Simulation summary

Ce4AuN4Br3 in Amm2 was studied in r2SCAN, where its electron density of states mass equals 34 m_e, its effective density of conduction states at 300 K equals 5.1e+21 per cm³, its distance to the next conduction band equals 0.00 eV, its hole mass equals 1.7 m_e, its hole density of states mass equals 3.1 m_e and its effective density of valence states at 300 K equals 1.3e+20 per cm³.
Within r2SCAN, α-SrGe(PO₄)₂ is found to have an electron density of states mass of 0.67 m_e, an effective density of conduction states at 300 K of 1.4e+19 per cm³, a distance to the next conduction band of 0.27 eV, a hole mass of 2.2 m_e, a hole density of states mass of 2.8 m_e and an effective density of valence states at 300 K of 1.2e+20 per cm³.
Gd6RuCl10 in P-1 was studied in r²SCAN+rVV10, where its electron density of states mass equals 8.9 m_e, its effective density of conduction states at 300 K equals 6.6e+20 per cm³, its distance to the next conduction band of its spin equals 0.00 eV, its hole mass equals 14 m_e, its hole density of states mass equals 9.5 m_e and its effective density of valence states at 300 K equals 7.3e+20 per cm³.
orthorhombic K₂YbMoO₄(PO₄) in Ibca was studied in r2SCAN, where its electron density of states mass equals 24 m_e, its effective density of conduction states at 300 K equals 2.9e+21 per cm³, its distance to the next conduction band of its spin equals 0.00 eV, its distance to the conduction bottom of the other spin equals 3.05 eV, its hole mass equals 18 m_e and its hole density of states mass equals 10 m_e.
Sc3NpS6 in P21/m was studied in r2SCAN, where its electron density of states mass equals 0.98 m_e, its effective density of conduction states at 300 K equals 2.4e+19 per cm³, its distance to the next conduction band of its spin equals 0.23 eV, its distance to the conduction bottom of the other spin equals 0.12 eV, its hole mass equals 1.6 m_e and its hole density of states mass equals 1.5 m_e.
Within r2SCAN, Ba2CaAg2CuF14 in C2/c is found to have an electron density of states mass of 15 m_e, an effective density of conduction states at 300 K of 1.4e+21 per cm³, a distance to the next conduction band of its spin of 0.00 eV, a hole density of states mass of 19 m_e, an effective density of valence states at 300 K of 2.1e+21 per cm³ and a distance to the next valence band of its spin of 0.00 eV.
trigonal NaCaBiF₆ in P3 was studied in r2SCAN, where its electron density of states mass equals 2.1 m_e, its effective density of conduction states at 300 K equals 7.4e+19 per cm³, its distance to the next conduction band equals 0.39 eV, its hole mass equals 1.9 m_e, its hole density of states mass equals 1.8 m_e and its effective density of valence states at 300 K equals 5.9e+19 per cm³.
orthorhombic Rb₂KAlAs₂ in Ibam was studied in r²SCAN+rVV10, where its electron density of states mass equals 0.19 m_e, its effective density of conduction states at 300 K equals 2e+18 per cm³, its distance to the next conduction band equals 1.11 eV, its hole mass equals 1.2 m_e, its hole density of states mass equals 2.1 m_e and its effective density of valence states at 300 K equals 7.5e+19 per cm³.
Within r²SCAN+rVV10, monoclinic PtF₄ in P2/c is found to have an electron density of states mass of 11 m_e, an effective density of conduction states at 300 K of 8.8e+20 per cm³, a distance to the next conduction band of 0.31 eV, a hole mass of 5.6 m_e, a hole density of states mass of 8.0 m_e and an effective density of valence states at 300 K of 5.7e+20 per cm³.
monoclinic CeS₂Br₂ in C2/m was studied in r²SCAN+rVV10, where its electron density of states mass equals 29 m_e, its effective density of conduction states at 300 K equals 4e+21 per cm³, its distance to the next conduction band equals 0.07 eV, its hole mass equals 5.6 m_e, its hole mass within layers equals 9.8 m_e and its hole density of states mass equals 9.9 m_e.
Within r²SCAN+U, monoclinic ZnCrO(PO₄) in C2/c is found to have an electron density of states mass of 2.9 m_e, an effective density of conduction states at 300 K of 1.2e+20 per cm³, a distance to the next conduction band of its spin of 0.18 eV, a hole mass of 6.7 m_e, a hole density of states mass of 13 m_e and an effective density of valence states at 300 K of 1.2e+21 per cm³.
RbNaSeO3 in P-3m1 was studied in r2SCAN, where its electron density of states mass equals 1.9 m_e, its effective density of conduction states at 300 K equals 6.5e+19 per cm³, its distance to the next conduction band equals 0.89 eV, its hole mass equals 4.6 m_e, its hole density of states mass equals 14 m_e and its effective density of valence states at 300 K equals 1.3e+21 per cm³.
Within r²SCAN+U+rVV10, trigonal CsKMoBr₆ in P312 is found to have an electron density of states mass of 3.9 m_e, an effective density of conduction states at 300 K of 1.9e+20 per cm³, a distance to the next conduction band of its spin of 1.38 eV, a hole mass of 17 m_e, a hole density of states mass of 13 m_e and an effective density of valence states at 300 K of 1.1e+21 per cm³.
Within r²SCAN+U, tetragonal CrNbO₄ in I4₁md is found to have an electron density of states mass of 4.5 m_e, an effective density of conduction states at 300 K of 2.4e+20 per cm³, a distance to the next conduction band of its spin of 0.02 eV, a hole mass of 6.7 m_e, a hole density of states mass of 7.2 m_e and an effective density of valence states at 300 K of 4.8e+20 per cm³.
monoclinic Ba₂Pt₃O₈ in C2/m was studied in r2SCAN, where its electron density of states mass equals 6.4 m_e, its effective density of conduction states at 300 K equals 4e+20 per cm³, its distance to the next conduction band equals 0.29 eV, its hole mass equals 2.3 m_e, its hole density of states mass equals 2.9 m_e and its effective density of valence states at 300 K equals 1.3e+20 per cm³.
monoclinic C₂₀H₁₀F₆ in C2/c was studied in r²SCAN+rVV10, where its electron density of states mass equals 9.4 m_e, its effective density of conduction states at 300 K equals 7.3e+20 per cm³, its distance to the next conduction band equals 0.00 eV, its hole mass equals 6.5 m_e, its hole density of states mass equals 6.1 m_e and its effective density of valence states at 300 K equals 3.7e+20 per cm³.